Computed values

LDA run on tetragonal BaSrZr2O6 [P4/mmm] finished: volume = 14.1 Å^3/atom
rev-vdW-DF2 run on orthorhombic ZrWS2 [Pmm2], under uniaxial strain of -1% in the [010] direction finished: density of electronic states g(E) within roughly 0.2 eV on either side of the Fermi level = 0.521 states/eV per atom, mean Fermi velocity ⟨vF⟩ = 4.800 10⁵ m/s, σ_uniaxial (tensile > 0) = -2.443 GPa
GFN1-xTB (tight binding) run on monoclinic CSi7 [Pm] finished: density of electronic states g(E) within roughly 0.2 eV on either side of the Fermi level = 0.051 states/eV per atom
SevenNet-l3i5 (machine-learned potential) run on cubic Cs2AgYCl6 [Fm-3m] finished: shear modulus (VRH average) = 6.85 GPa, VRH Young's modulus = 18.65 GPa, elastic constant C11 = 31.43 GPa, elastic constant C12 = 18.02 GPa, elastic constant C44 = 6.94 GPa, νH = 0.362
LDA run on rhombohedral Si5Ge4Sn [R3m], pressurized to 1 GPa finished: density of electronic states g(E) within roughly 0.2 eV on either side of the Fermi level = 0.092 states/eV per atom
r²SCAN run on trigonal HgCd3S2Se2 [P3m1], biaxially strained by +1% in the (0001) plane finished: a-axis length = 4.305 Å, c lattice constant = 13.77 Å, calculated density = 5.710 g/cm^3, avg. NN distance rNN = 2.600 Å, minimum first-shell distance around Se = 2.644 Å, first-shell Se bond distance (max.) = 2.669 Å
GFN1-xTB (tight binding) run on Mo2S3Se [P-3m1], +3% biaxial strain in the (0001) plane (remark: doubtful: it relaxed to a cell whose proportions differ from the given one's by over 8%) finished: hole effective mass mh* harmonically averaged over directions = 1.163 mₑ, E(ε) − E(0) = 17.60 meV atom⁻¹, average in-plane normal stress (+ tensile, − compressive) = 4.844 GPa
GLLB-SC run on orthorhombic BeBrCl [Ima2], under uniaxial strain of -2% in the [001] direction (remark: doubtful) finished: hole effective mass mh* harmonically averaged over directions = 4.377 mₑ